Computed values

rev-vdW-DF2 predicts that diffusion of F toward the bulk at the Ni/Si-terminated NiSi(111) surface (axes b < a < c, the most weakly bound atom of an adsorbed layer of 5.2 F atoms/nm² (4 per cell), with the others left on the surface, from its most stable site on the surface to that up to 2.15 Å deep) (remark: not checked against measurements; a whole plane shifted sideways, so it may depend on the slab's size; the saddle leads to a state with another adatom moved) has a kinetic prefactor (300 °C) of 1.9e+12 s⁻¹.

rev-vdW-DF2 predicts that outward phosphorus transport at the (110)-oriented rhodium surface (1.6 P atoms/nm², from its most stable site 2.15 to 4.3 Å deep to that on the surface) (remark: not checked against measurements; metastable, as a structure with a displaced host atom lies lower; only for the fall into a nearer minimum, so the whole way out may be far slower; the saddle leads to a state with a displaced host atom) has a kinetic prefactor (300 °C) of 9.1e+12 s⁻¹.